* BiSb3S6 (space group P2_1/m, monoclinic): HSE06 hybrid DFT calculated band gap 1.81 eV
* Rh6AgIn5 (space group Cmmm): r2SCAN meta-GGA density 11.07 g/cm³, energy above competing phases -7 meV/atom, cohesive energy 4.40 eV/atom, states at Fermi level 0.20 per eV per atom
* Mg3Ag2 (space group I4/mmm, tetragonal): r2SCAN+rVV10 calculated band gap 0.00 eV
* Bi2Sn4Se7(1 0 0) (space group C2/m, monoclinic): RPBE surface energy 0.04 J/m2